Calculated properties

crystal & space group & system & functional & remark & result \\
\hline
InGaZnO4 & P2/m & Tc on Ga's site, with its cations ordered, net spin 3 μB at charge +1 and 4 μB at charge 0 & HSE06 & such barriers missed their lab check, and real ones can be far lower & classical capture barrier from the configuration-coordinate curves (electron capture at charge +1) 0.20 eV; classical capture barrier from the configuration-coordinate curves (hole capture at charge 0) 0.42 eV \\
bare Mo(110) surface & - & reaction OctSH → C8H17S* + H* (by S-H scission; OctSH = 1-octanethiol), A = 1.54 nm², P = 10 Pa & transition-state theory on r²SCAN+rVV10 & this method missed its lab check on sticking probabilities; an upper limit; no saddle was found & log10 of the net rate per site in s⁻¹, ignoring competing reactions (150 °C) 4.3; log10 of the net rate per site in s⁻¹, ignoring competing reactions (250 °C) 4.3; log10 of the net rate per site in s⁻¹, ignoring competing reactions (350 °C) 4.2; log10 of the net rate per site in s⁻¹, ignoring competing reactions (450 °C) 4.2 \\
initially bare bixbyite Y2O3(111), after replacing 6.2 O per nm² by 2 Cl each & - & removal of one surface atom as YCl3(g), 1.94 nm² cell & HSE06//r²SCAN+rVV10 & not checked against measurements; a rebuilt layer, which a real surface needn't reach; an upper bound & removal energy (at the easiest site found, with any ligands taken from the surface) 1.88 eV \\
gas-phase dissociative ionization e⁻ + RuMeCl2 → RuCl2⁺ + CH3 + 2 e⁻ & - & - & CCSD(T)//ωB97X-D3(BJ) & not checked against measurements & thermochemical threshold energy at 0 K 11.69 eV \\
gas-phase reaction WCl5 + C6H5OH → W(OC6H5)Cl4 + HCl & - & second reactant: a molecular model of a phenolic hydroxyl; surface modeled: an oxidised carbon mask, or a resist & ωB97X-D3(BJ) & - & W-O distance (new bond in the first product) 1.80 Å; W-O Mayer bond order (new bond in the first product) 1.25; Hirshfeld charge on the W in the first product 0.58 e; H-Cl distance (new bond in the second product) 1.28 Å; H-Cl Mayer bond order (new bond in the second product) 0.99 \\
amorphous In-Zn-O with In:Zn = 2:1 & - & In atom (neighbours O at 2.08, 2.11 and 2.14 Å; nearest metal In at 3.39 Å; 2.0 Å from the defect) with the most spin in its sphere at an O vacancy (charge +1; the missing O was bonded to 3 In; nearest metals In at 2.0 Å, In at 2.1 Å, In at 2.9 Å, In at 3.2 Å and In at 3.7 Å) & HSE06 on r²SCAN geometries & a learned potential made the glass; it may ionize in a larger cell; this form is never the stable one in HSE06 & net s spin on the atom (in its PAW sphere) 0.147 electrons; net p spin on the atom (in its PAW sphere) 0.062 electrons; net d spin on the atom (in its PAW sphere) 0.001 electrons \\
silicon dangling bond with two Si neighbors and one O neighbor, near the interface of a HfO2/SiO2 bilayer on Si(001) & - & 0.5 Å into the Si from interface 4, the lower (001) face of Si against SiO2, total charge +1, reaction: Si-H → bare Si + H in a nearby bond & HSE06 & one path at one site in one model; this method missed its lab check & energy of the transition state relative to the neutral passivated site alone and a hole at the valence edge of Si 2.53 eV; energy of the final state relative to the neutral passivated site alone and a hole at the valence edge of Si 1.63 eV \\
a-Al2O3 slab with 7.2 surface OH per nm² & - & reaction MoCl5 → MoCl4* + Cl* at a full inhibitor layer of bis(dimethylamino)dimethylsilane (bound by SiMe2(NMe2)2 + H* → SiC4H12N* + C2H7N; 1.8 per nm²), less one molecule per cell,, supercell area of 1.11 nm² & r²SCAN+rVV10 & one patch of a glass that a learned potential made; the slab has a lower form & reacting Mo-O distance at the transition state 1.99 Å; reacting Cl-Al distance at the transition state 2.71 Å; reacting Mo-Cl distance at the transition state 2.48 Å; reacting O-Al distance at the transition state 1.81 Å \\
monoclinic (P21/c) ZrO2 with Mg on 3.12% of the cation sites and Nb on 6.25% of the cation sites & - & stress-free, one quasi-random Zr29Nb2MgO64 cell & LDA & not checked against measurements & shortest edge of the pseudocubic cell 5.068 Å; middle edge of the pseudocubic cell 5.165 Å; longest edge of the pseudocubic cell 5.231 Å \\
adsorbate-free Si(100) with buckled Si-Si dimers in a p(2×2) arrangement & - & Ga atom (bonded to 3 C, and to Si of the surface) of intact adsorbed GaEt3, at a coverage of 0.85/nm² & r²SCAN on r²SCAN+rVV10 geometries & at best metastable, as a reacted form is lower & Bader charge of Ga (ground state) 1.08 e; Bader charge of Ga (with the core hole, counting its charge) 1.21 e; adsorbate's gain of Bader electrons with the core hole (which overstates the charge transfer) 0.46 \\
cubic AlPt & No. 198 & free-standing 1.69 nm thick (111) film, Pt-terminated upper face with the next Al layer 0.87 Å below the cut, dissimilar lower face, 24 atomic layers & r²SCAN & this method missed its lab check on elements' work functions & work function (mean of the top and bottom faces) 4.73 eV \\
bare TiN(100) surface & - & reaction Ru(EtCp)2 → C14H17Ru* + H* (by C-H scission, on the surface's metal atoms; Ru(EtCp)2 = bis(ethylcyclopentadienyl)ruthenium) at a full inhibitor layer of N,N-dimethylaniline (bound by PhNMe2 → C8H10N* + ½ H2; 2.2 per nm²), less one molecule per cell,, supercell area of 1.78 nm² & r²SCAN+rVV10 & an unconfirmed saddle; its electronic state is in doubt & Bader charge of the reacting Ti atom at the transition state 1.87 e; Bader charge of the reacting C atom at the transition state -0.36 e; Bader charge of the reacting H atom at the transition state -0.22 e \\
borophosphosilicate glass (BPSG) with 3 B and 2 P atoms per 14 Si atoms (Si28B6P4O75 cell) & - & reaction Si-O + H2 → Si-H + H-O of one molecule with one Si-O bond, minimum encountered when sampling such bonds & r²SCAN+rVV10 & this method missed its lab check on reaction energies; the glass is a bond-switching model; includes a lasting rearrangement of the glass & reaction energy (from the free gas and the empty glass, negative if favourable) 0.49 eV \\
pair of neutral Ti and Au atoms in vacuum & - & lowest-energy electronic solution found, vs. two non-interacting atoms & scalar-relativistic Hartree-Fock & not checked against measurements & interaction energy (0.7 Å apart) 723.4 eV; interaction energy (0.8 Å apart) 422.3 eV; interaction energy (0.9 Å apart) 255.9 eV; interaction energy (1 Å apart) 160.0 eV; interaction energy (1.1 Å apart) 102.1 eV; interaction energy (1.2 Å apart) 66.19 eV \\
HNEtMe adsorbed on amorphous HfO2 with 6.7 OH per nm² & - & molecular adsorbate, areal density 0.84 nm⁻² & r²SCAN+rVV10 & not checked against measurements; one small patch, and a learned potential made the glass & adsorption energy (negative if bound) -1.39 eV \\
surface reaction cyclo[CH(O)CHCHCHCH](ads) → Cp(ads) + O(ads) on Ru(10-11) & - & - & r²SCAN+rVV10//rev-vdW-DF2 & not checked against measurements & reaction energy (each species adsorbed separately) -1.35 eV \\
monoclinic zirconium oxide & - & tellurium at the oxygen position, O site surrounded by 3 Zr atoms averaging 2.09 Å away, m_tot(q = +2) = 0 μB, m_tot(q = +1) = 1 μB, q = +1 not in its ground-state configuration & r²SCAN + one-dimensional multiphonon theory with HSE06 coupling & it has rearranged away from the named sites; one charge is never the lowest (negative U); from an extrapolated curve; near or past the s-wave limit, so it only shows fast capture; depends on where the coupling is taken; such values missed their lab check badly, and real capture can be far faster & direct multiphonon capture cross-section at 300 K (electron capture at charge +2) 4e-13 cm² \\
a-In–Ga–Zn–O with cation ratio In:Ga:Zn = 4:1:1 & - & In atom (with a share of the trapped electrons; neighbours O at 2.11, 2.23, 2.27 and 2.32 Å; nearest metal Zn at 2.53 Å; 2.53 Å from the defect) at interstitial H (charge -1; as a hydroxyl; nearest metals Zn at 2.3 Å, In at 2.5 Å, In at 2.6 Å, In at 2.6 Å and In at 2.8 Å) & LAK on r²SCAN geometries & such values missed their lab check, which had only other elements; a learned potential made the glass; it may ionize in a larger cell; metals trap two of the electrons, and in HSE06 such forms are almost never as stable as charge +1 & quadrupole coupling C_Q of ¹¹⁵In -330 MHz; field-gradient asymmetry η 0.18 \\
4H-SiC & P63mc & Mg on Si's site next to Mg on Si's site, 4H polytype, charge -1, C1 but nearly Cs symmetry, local vibrational mode: the 3rd highest of 3, mostly of atoms other than the defect's Mg, in a phonon gap & RPBE at r²SCAN's lattice & its lab check passed, but had no case like this; the ground state's spin is unsure & harmonic wavenumber 669 cm-1 \\
anatase TiO2 & I41/amd & Ir on Ti's site & r²SCAN & - & distance from the Ir atom to its nearest neighbour, O (charge +5) 1.83 Å; displacement of the Ir atom from the lattice site (charge +5) 0.01 Å; distance from the Ir atom to its nearest neighbour, O (charge +4) 1.82 Å; displacement of the Ir atom from the lattice site (charge +4) 0.08 Å; distance from the Ir atom to its nearest neighbour, O (charge 0) 1.93 Å; displacement of the Ir atom from the lattice site (charge 0) 0.05 Å \\
hexagonal Al5Mo & No. 182 & r²SCAN geometry & r²SCAN & - & mean Fermi velocity 7.45 ×10⁵ m/s \\
adsorbed Mo monomer on compressively strained Cu(110) (3%, biaxial) & - & - & transition-state theory on PBEsol with r²SCAN+rVV10's prefactor & not checked against measurements; the adatom is metastable, as it's lower once it enters or rearranges the surface; the adatom is partly embedded, or the surface buckles under it & rate per path of hopping in the second easiest direction (25 °C) 1.5e-18 s⁻¹; rate per path of hopping in the second easiest direction (100 °C) 2.2e-12 s⁻¹; rate per path of hopping in the second easiest direction (250 °C) 2.4e-05 s⁻¹; rate per path of hopping in the second easiest direction (400 °C) 0.19 s⁻¹ \\
pristine Pt(111) & - & ordered monolayer of the thiol C6H6S (R-SH → RS* + ½ H2, R = phenyl), 5 molecules/nm², 2 per cell & r²SCAN+rVV10 on rev-vdW-DF2 geometries & not checked against measurements & reaction energy per molecule (from the uncoated surface and the gas, negative if favourable) -1.68 eV; work function of the uncoated surface 5.83 eV \\
gaseous ZrCpH & - & name: (cyclopentadienyl)hydridozirconium & ωB97M-V//ωB97X-D3(BJ) & not checked against measurements; a ground state's spin is unsure & adiabatic electron affinity 0.45 eV; anion vertical detachment energy 0.44 eV \\
TMS-functionalized α-cristobalite SiO2(101) with 2.4 O-TMS and 2.4 OH per nm² & - & C atom (in a molecule with no bond to the surface; bonded to 3 H and C) of intact adsorbed EtOH, at a coverage of 0.61/nm² & r²SCAN ΔSCF on r²SCAN+rVV10 geometries & not checked against measurements; one of several forms of this termination & core-level C 1s binding-energy shift (relative to C bonded to 3 H and C in gaseous EtOH) -0.90 eV; initial-state part of the C 1s shift (relative to C bonded to 3 H and C in gaseous EtOH) 0.08 eV; final-state (screening) part of the C 1s shift (relative to C bonded to 3 H and C in gaseous EtOH) -0.98 eV \\
Zn in place of one Si atom 3.0 Å below the Co/Si-terminated CoSi(100) surface & - & - & r²SCAN+rVV10 on rescaled rev-vdW-DF2 geometries & the same calculation in rev-vdW-DF2 missed its lab check on pure metals; the slab may have a lower magnetic state; the clean slab may be magnetic & substitution energy (Zn taken from solid Zn, Si returned to solid Si) 1.28 eV \\
orthorhombic titanium disilicide & No. 70 & platinum at the silicon position, a < b < c axis setting & r²SCAN & - & relaxation volume (192-site supercell) 6.0 Å³; distance from the defect atom to the nearest Si atom 2.52 Å; Bader charge of the Pt defect atom -1.44 e \\
surface reaction CCCC_ads → CCC_ads + C_ads at the Al-terminated (100) surface of RuAl & - & - & r²SCAN+rVV10//rev-vdW-DF2 & the same calculation in rev-vdW-DF2 missed its lab check & activation barrier from the adsorbed reactant 2.08 eV \\
cleavage of the Si–O bond by NH3 in water for the Si(OH)2F-OSiH3 cluster model of SiO2 & - & associative pathway, 3 additional explicit waters, etchant concentration 1 mol/L & ωB97M-V/SMD//B3LYP-D4 & this method missed its lab check & Gibbs energy barrier at 25 °C (largest rise from the reactants or any minimum reached first) 92.6 kJ/mol; log10 of the Eyring rate per bond in s⁻¹ (25 °C, 1 mol/L of etchant) -3.4; log10 of the second-order Eyring rate constant per bond in L mol⁻¹ s⁻¹ (25 °C, dilute limit) -3.4 \\
wet-etch step in which F⁻(aq) cleaves the Si-O bond of Si(OH)3-OB(OH)2 (model cluster for borosilicate glass) & - & associative pathway, 3 additional explicit waters, etchant concentration 1 mol/L & ωB97M-V/C-PCM//B3LYP-D4 & this method missed its lab check; the change with temperature is unreliable & log10 of the Eyring rate per bond in s⁻¹ (80 °C, 1 mol/L of etchant) 5.2 \\
wurtzite zinc(II) oxide & - & sulfur at the oxygen position, uncharged defects, concentration 1×10^20 cm^-3 & HSE06 (partly with r²SCAN force constants) + T-matrix and Boltzmann transport & the same calculation in r2SCAN missed its lab check; the longest shear waves are probably too slow & mean phonon-defect scattering rate from the mass change alone (0.5 THz) 0.00064 ns⁻¹; mean phonon-defect scattering rate from the mass change alone (1 THz) 0.0093 ns⁻¹ \\
saddle point of the gas-phase MoCl5 + Si(CH3)(OSiH3)3 → Mo(CH3)Cl4 + SiCl(OSiH3)3 reaction & - & doublet path; second reactant: a molecular model of a methyl; surface modeled: a low-k organosilicate & ωB97X-D3(BJ) & - & Si-Cl distance (forming bond) 2.64 Å; Si-Cl Mayer bond order (forming bond) 0.41 \\